Calculated properties

When Y3PtGa3Sn2 in P-62m is calculated with DFT-HSE06 (remark: doubtful: it includes the strain energy of another functional's geometry), the formation energy from the elements is -0.85 eV/atom. We ran DFT-PBEsol on Li2EuGeS4 in I-42m and found that its formation energy from the elements is -1.28 eV/atom. When BiIn3Se6 in P2_1/m is calculated with OFR2 (remark: doubtful: it includes the strain energy of another functional's geometry), the formation energy from the elements is -0.55 eV/atom. We ran rMS-RPBEl on CsS3 in P-1 (remark: doubtful: it includes the strain energy of another functional's geometry) and found that its formation energy from the elements is -0.51 eV/atom. When HfWS4 in P2_1 is calculated with DFT-PBEsol, the formation energy from the elements is -0.89 eV/atom. We ran MS0 on CaBi2F8 in I4/mmm (remark: doubtful: it includes the strain energy of another functional's geometry) and found that its formation energy from the elements is -2.73 eV/atom. We ran vdW-DF-cx on Ag4Cu5 in P3m1 and found that its formation energy from the elements is 0.11 eV/atom. We ran DFT (LDA) on Ti2Ni2GeSi in Pmc2_1 (remark: doubtful: it includes the strain energy of another functional's geometry) and found that its formation energy from the elements is -0.80 eV/atom. When BaAu2GeTe4 in I222 is calculated with DFT-r2SCAN, the formation energy from the elements is -0.60 eV/atom. We ran r2SCAN+rVV10 on Ca6Cu2N4SO in I4/mmm (remark: doubtful: it includes the strain energy of another functional's geometry) and found that its formation energy from the elements is -1.25 eV/atom. When Sc3CoAl3Sn2 in P-62m is calculated with MACE-MPA-0 (machine-learned potential), the formation energy from the elements is -0.57 eV/atom. When an atomically thin sheet of HfSn2S3Se3 in R3 (1-layer-thick film) is calculated with rVV10, the formation energy from the elements is -0.61 eV/atom. We ran DFT-HSE06 on Ag8Al in I4/mmm and found that its formation energy from the elements is -0.03 eV/atom. We ran PET-OMat-S (machine-learned potential) on PtCu in I4_1/amd and found that its formation energy from the elements is -0.10 eV/atom. We ran r2SCAN+rVV10 on Be2Ge2PAs3 in C2 and found that its formation energy from the elements is -0.26 eV/atom. When Ca2Au2Mg3ZnGa2 in C2 is calculated with r2SCAN+SOC, the formation energy from the elements is -0.51 eV/atom. When Sc5Ag4Zn in P4/mmm is calculated with r2SCAN+D3(BJ)-ATM, the formation energy from the elements is -0.31 eV/atom. We ran DFT-r2SCAN on CaRh2Ge2 in P4/nmm and found that its formation energy from the elements is -0.79 eV/atom. When VNiGa2 in P4/mmm is calculated with MACE-MPA-0 (machine-learned potential), the formation energy from the elements is -0.25 eV/atom. We ran optB88-vdW on Pd4Au2Cu5 in C2/m (remark: doubtful: it includes the strain energy of another functional's geometry) and found that its formation energy from the elements is -0.07 eV/atom. We ran SevenNet-0 (machine-learned potential) on CsCa2O6I in R3 and found that its formation energy from the elements is -1.75 eV/atom. We ran DFT-r2SCAN on Pd2Si in P4/nmm and found that its formation energy from the elements is -0.62 eV/atom. As measured, Pd2Si (P-62m) has a formation enthalpy of -240 kJ/mol, or -0.828 eV/atom (298 K). When Ce4Cu4O4TeS3 in I4mm is calculated with SevenNet-0 (machine-learned potential), the formation energy from the elements is -1.94 eV/atom. We ran PET-OMat-S (machine-learned potential) on Ba4Pd5Rh3Cd4 in Cm and found that its formation energy from the elements is -0.32 eV/atom.